## ordered Sn₂.₅Ge₀.₅Si₂C [Cm, monoclinic]
HSE06 results
Ge₃Si₂C–Sn₃Si₂C mixing energy (Imm2 endmembers as reference): 50.42 meV per atom